Calculations on gaseous AlMe(OMe)2 (name: dimethoxo(methyl)aluminium) with B2GP-PLYP-D3(BJ)//ωB97X-D3(BJ) (remark: not checked against measurements) yield an ionization energy without geometry relaxation of 10.11 eV and an adiabatic ionisation energy of 9.59 eV.
With HISS, we obtain for a Te dopant on an O site in monoclinic zirconium oxide (No. 14) (on the O site with 3 Zr neighbours at a mean 2.09 Å, net spin 0 μB at charge +8 and 1 μB at charge +7) (remark: it has rearranged away from the named sites; one charge is never the lowest (negative U); an unsure charge correction; this method missed its lab check) a (8+/7+) CTL above the VBM of 2.48 eV and a (8+/7+) CTL below the CBM of 3.66 eV.